HISS gives the (0001) surface of Pd3Te2 (R32) (5.3 Å film) (remark: doubtful: it includes the strain energy of another functional's geometry) a surface energy per unit area of 0.93 J m⁻².
r2SCAN meta-GGA predicts that the (110) surface plane of LaY3Ag2 (P4/mmm) (thickness t = 7.6 Å) has a surface energy per unit area of 0.97 J m⁻².
r2SCAN meta-GGA gives the (010) surface plane of YNiGa (Pnma) (thickness t = 4.2 Å) a surface energy per unit area of 1.46 J m⁻².
HSE12s predicts that the (010) surface of In2B2PAs3 (Cm) (7.5 Å film) (remark: doubtful: it includes the strain energy of another functional's geometry) has a surface energy per unit area of 0.27 J m⁻².